formula, symmetry, case, method, remark, result
"aqueous conversion of [Ni(C6H5O2)(H2O)4]⁺ (octahedral, triplet, ligand bound by 1 phenolic O and 1 phenolic OH, protonated at coordinated phenolic O) to [Ni(C6H5O2)(H2O)5]⁺ (octahedral, triplet, ligand bound by 1 phenolic O, protonated at phenolic O)", -, "balanced by liquid water; ligand, in any protonation state: catecholate", PBE0-D3(BJ)/SMD//B3LYP-D4 with no outer waters, not checked against measurements, standard Gibbs energy change at 25 °C 15.3 kJ/mol
diamond cubic silicon, -, "C_Si–V_Si, charge -1, Cs symmetry, local vibrational mode: the 2nd highest of 2", HSE06 at r2SCAN's lattice, -, "harmonic wavenumber (64-site cell, one k-point) 762 cm-1"
the gas-phase oxidative addition Ru(cymene) + SiH4 → RuH(cymene)(SiH3), -, cymene: p-cymene, PBE0-D3(BJ) on a saddle from the learned potential OrbMol-v2, not checked against measurements; DFT didn't confirm this saddle, transition-state electronic energy relative to the separated reactants (singlet path) 40.6 kJ/mol
TiSi (titanium monosilicide), #62, "(011) surface plane, outer planes as cut: Si2/Ti2/Ti2/Si2 at depths of 0.0/0.8/1.5/2.3 Å, axes: 6.5 × 3.6 × 5.0 Å", optB88-vdW//rev-vdW-DF2, not checked against measurements, surface energy 2.19 J/m²